When the reactant-side complex on the gas-phase abstraction pathway from Ta(CH3O)5 + Cl to Ta(CH3O)4(HCHO) + HCl (calculated as a doublet) is calculated with PW6B95-D3(BJ)//ωB97X-D3(BJ) (remark: not checked against measurements), the relative enthalpy at 298 K (vs. separated reactants) is -97.8 kJ/mol.

When the encounter complex of VCl4 and (CH3)2NNH2 in the gas-phase protolysis yielding V(CH3N(CH3)NH)Cl3 and HCl (calculated as a doublet) is calculated with PBE0-D3(BJ)//ωB97X-D3(BJ) (remark: not checked against measurements), the relative enthalpy at 298 K (vs. separated reactants) is -74.7 kJ/mol.

When the reactant complex of the gas-phase protolysis Ir(Me-amd)(CO)2 + HCl → IrCl(CO)2 + HMe-amd (singlet; HMe-amd: N,N'-dimethylacetamidine, Me-amd: N,N'-dimethylacetamidinate) is calculated with r²SCAN-D4//ωB97X-D3(BJ) (remark: not checked against measurements), the relative enthalpy at 298 K (vs. separated reactants) is -40.9 kJ/mol.

When the encounter complex of ScBr3 and CH3CH(CH3)OH in the gas-phase protolysis yielding Sc(CH3CH(CH3)O)Br2 and HBr (S = 0) is calculated with PW6B95-D3(BJ)//ωB97X-D3(BJ) (remark: not checked against measurements), the relative enthalpy at 298 K (vs. separated reactants) is -150.5 kJ/mol.

When the product complex of the gas-phase ligand exchange Pt(CH3)2(cod) + BCl3 → Pt(CH3)(cod)Cl + BCl2CH3 (singlet; cod: 1,5-cyclooctadiene) is calculated with PW6B95-D3(BJ)//ωB97X-D3(BJ) (remark: not checked against measurements), the relative enthalpy at 298 K (vs. separated reactants) is -91.5 kJ/mol.

We ran ωB97M-V//ωB97X-D3(BJ) on the prereaction complex for gas-phase formation of Ta(CH3O)3(OH)2 and CH3OH from Ta(CH3O)4(OH) and H2O by protonolysis (S = 0) (remark: not checked against measurements) and found that its relative enthalpy at 298 K (vs. separated reactants) is -45.0 kJ/mol.

We ran PBE0-D3(BJ)//ωB97X-D3(BJ) on the prereaction complex for gas-phase formation of RhBrCl2 and HCl from RhCl3 and HBr by protonolysis (S = 0) (remark: not checked against measurements; a ground state's spin is unsure) and found that its relative enthalpy at 298 K (vs. separated reactants) is -50.8 kJ/mol.

When the gas-phase product complex V(N(CH3)2)3(HCOO)·HN(CH3)2 from the protonolysis V(N(CH3)2)4 + HCOOH (calculated as a doublet) is calculated with PBE0-D3(BJ)//ωB97X-D3(BJ) (remark: not checked against measurements), the relative enthalpy at 298 K (vs. separated reactants) is -87.2 kJ/mol.

When the complex of the products Hf(N(CH3)2)I3 and Al(N(CH3)2)2I formed in the gas-phase ligand exchange of HfI4 with Al(N(CH3)2)3 (S = 0) is calculated with PW6B95-D3(BJ)//ωB97X-D3(BJ) (remark: not checked against measurements), the relative enthalpy at 298 K (vs. separated reactants) is -190.6 kJ/mol.

When the reactant complex of the gas-phase addition W((CH3)3CN)2(N(CH3)2)2 + SiH2Cl2 → W(SiH2ClNC(CH3)3)((CH3)3CN)(N(CH3)2)2Cl (S = 0) is calculated with PBE0-D3(BJ)//ωB97X-D3(BJ) (remark: not checked against measurements), the relative enthalpy at 298 K (vs. separated reactants) is -23.3 kJ/mol.

When the reactant complex of the gas-phase oxidative addition NbHCp2 + Si2H6 → NbH(SiH3)2Cp2 (2S+1 = 3) is calculated with PBE0-D3(BJ)//ωB97X-D3(BJ) (remark: not checked against measurements), the relative enthalpy at 298 K (vs. separated reactants) is -14.7 kJ/mol.

When the encounter complex in the gas-phase addition reaction of MoOCl3 with N2H4 yielding Mo(NH2NH)(OH)Cl3 (calculated as a doublet) is calculated with r²SCAN-D4//ωB97X-D3(BJ) (remark: not checked against measurements), the relative enthalpy at 298 K (vs. separated reactants) is -136.3 kJ/mol.

When the reactant complex of the gas-phase abstraction Rh(MeCp)(chd) + H → Rh(cyclo[CH2CHCHCHCHCH])(MeCp) + H2 (doublet; chd: 1,3-cyclohexadiene) is calculated with ωB97M-V//ωB97X-D3(BJ) (remark: not checked against measurements), the relative enthalpy at 298 K (vs. separated reactants) is -115.4 kJ/mol.

When the post-reaction complex of the ligand exchange MoH(O)2I + SiH4 → MoH2(O)2 + SiH3I in the gas phase (S = 0) is calculated with ωB97M-V//ωB97X-D3(BJ) (remark: not checked against measurements), the relative enthalpy at 298 K (vs. separated reactants) is 22.3 kJ/mol.

We ran r²SCAN-D4//ωB97X-D3(BJ) on the reactant complex of the gas-phase reaction Hf(CH3O)(MeCp)2(CH3) + HOSiH2OSiH2OH → Hf(OSiH2OSiH2OH)(CH3O)(MeCp)2 + CH4 (singlet; path: direct proton transfer from the second OH; second reactant: a molecular model of a pair of neighbouring silanols; surface modeled: silica) (remark: not checked against measurements) and found that its relative enthalpy at 298 K (vs. separated reactants) is -57.1 kJ/mol.

We ran ωB97M-V//ωB97X-D3(BJ) on the gas-phase Al(N(CH3)2)3·NH2 complex preceding the abstraction that gives Al(CH3NCH2)(N(CH3)2)2 and NH3 (calculated as a doublet) (remark: not checked against measurements) and found that its relative enthalpy at 298 K (vs. separated reactants) is -170.8 kJ/mol.

We ran PW6B95-D3(BJ)//ωB97X-D3(BJ) on the post-reaction complex of the abstraction RuF5 + GeH3 → RuF4 + GeH3F in the gas phase (quintet) (remark: not checked against measurements) and found that its relative enthalpy at 298 K (vs. separated reactants) is -343.5 kJ/mol.

We ran PBE0-D3(BJ)//ωB97X-D3(BJ) on the bound product complex of Co(acac)2 reacting with SiH2Cl2 in the gas phase to Co(acac)Cl and SiH2ClOC(CH3)(CHC(CH3)(O)) (quartet; acac: acetylacetonate) (remark: not checked against measurements) and found that its relative enthalpy at 298 K (vs. separated reactants) is -46.4 kJ/mol.

When the post-reaction complex of the abstraction VCl4 + SiCl3 → VCl3 + SiCl4 in the gas phase (2S+1 = 3) is calculated with ωB97M-V//ωB97X-D3(BJ) (remark: not checked against measurements), the relative enthalpy at 298 K (vs. separated reactants) is -253.4 kJ/mol.

We ran PW6B95-D3(BJ)//ωB97X-D3(BJ) on an intermediate in the gas-phase ligand metathesis TiHF3 + AlH3 → TiH2F2 + AlH2F (singlet, with both the reactant and the product bonds) (remark: not checked against measurements) and found that its relative enthalpy at 298 K (vs. separated reactants) is -113.9 kJ/mol.

We ran PBE0-D3(BJ)//ωB97X-D3(BJ) on the post-reaction complex of the ligand exchange Al(CH3)2Cl + SiH2I2 → Al(CH3)ClI + SiH2ICH3 in the gas phase (S = 0) (remark: not checked against measurements) and found that its relative enthalpy at 298 K (vs. separated reactants) is -123.0 kJ/mol.

When the reactant complex of the gas-phase ligand exchange YCp3 + Al(CH3)3 → Y(CH3)Cp2 + Al(CH3)2Cp (S = 0) is calculated with PW6B95-D3(BJ)//ωB97X-D3(BJ) (remark: not checked against measurements), the relative enthalpy at 298 K (vs. separated reactants) is -43.1 kJ/mol.

We ran PW6B95-D3(BJ)//ωB97X-D3(BJ) on the post-reaction complex of the abstraction InCl3 + GeH3 → InCl2 + GeH3Cl in the gas phase (calculated as a doublet) (remark: not checked against measurements) and found that its relative enthalpy at 298 K (vs. separated reactants) is -93.3 kJ/mol.

We ran PW6B95-D3(BJ)//ωB97X-D3(BJ) on the reactant complex of the gas-phase reaction Ru(C2H5)Cp(CO)2 + C6H5OH → Ru(OC6H5)Cp(CO)2 + C2H6 (singlet; second reactant: a molecular model of a phenolic hydroxyl; surface modeled: an oxidised carbon mask, or a resist) (remark: not checked against measurements) and found that its relative enthalpy at 298 K (vs. separated reactants) is -25.4 kJ/mol.